{"compound": "PuAlB4", "space_group": "Pbam", "method": "DFT (r2SCAN)", "states at the Fermi level [per eV per atom]": 0.11}
{"compound": "Na3AmSb2", "space_group": "P-3m1", "method": "r²SCAN+rVV10", "states at the Fermi level [per eV per atom]": 0.45}
{"compound": "Ni8SiAs2", "space_group": "C2/m", "method": "DFT (r2SCAN)", "states at the Fermi level [per eV per atom]": 0.56}
{"compound": "LaYbSe3", "space_group": "Cmcm", "method": "r²SCAN+rVV10", "states at the Fermi level [per eV per atom]": 0.30}
{"compound": "MgPd2Al2", "space_group": "P-3m1", "method": "DFT (r2SCAN)", "states at the Fermi level [per eV per atom]": 0.35}
{"compound": "intermetallic CuGa2", "space_group": "Fm-3m", "method": "DFT (r2SCAN)", "states at the Fermi level [per eV per atom]": 0.29}
{"compound": "intermetallic LaNiPdGa2", "space_group": "P4/nmm", "method": "DFT (r2SCAN)", "states at the Fermi level [per eV per atom]": 0.83}
{"compound": "intermetallic Co3Ga4", "space_group": "C2/m", "method": "DFT (r2SCAN)", "states at the Fermi level [per eV per atom]": 0.24}
{"compound": "Ta2Nb2C3 (tantalum niobium carbide)", "space_group": "C2/m", "method": "DFT (r2SCAN)", "states at the Fermi level [per eV per atom]": 0.39}
{"compound": "intermetallic Hf3Zr3AlBi2", "space_group": "P-62m", "method": "DFT (r2SCAN)", "states at the Fermi level [per eV per atom]": 0.20}
{"compound": "CaIrAl6", "space_group": "P4/mmm", "method": "DFT (r2SCAN)", "states at the Fermi level [per eV per atom]": 0.33}
{"compound": "intermetallic Cu3AuZn3", "space_group": "P-1", "method": "DFT (r2SCAN)", "states at the Fermi level [per eV per atom]": 0.28}
{"compound": "intermetallic Hf3NiRh2Al3", "space_group": "P-62m", "method": "DFT (r2SCAN)", "states at the Fermi level [per eV per atom]": 0.56}
{"compound": "intermetallic La4IrAl", "space_group": "F-43m", "method": "DFT (r2SCAN)", "states at the Fermi level [per eV per atom]": 0.98}
{"compound": "Mo4ZnAlC2 (molybdenum zinc aluminum carbide)", "space_group": "P-6m2", "method": "DFT (r2SCAN)", "states at the Fermi level [per eV per atom]": 0.43}
{"compound": "intermetallic MgAg2Zn3", "space_group": "C2/m", "method": "DFT (r2SCAN)", "states at the Fermi level [per eV per atom]": 0.23}